First-principles data

Crystal, Theory, Remark, Distance to the nearest As atom (at its lowest site) [Å], Height above the clean surface's outermost atom (at its lowest site) [Å], Bader charge (at its lowest site) [e], Magnitude of its Hirshfeld spin moment (at its lowest site) [μB]
Au adatom on bare InAs(110), r²SCAN+rVV10, "the adatom is metastable, as it's lower once it enters or rearranges the surface; the program warned about an electronic state", 2.50, 0.43, -0.35, 0.24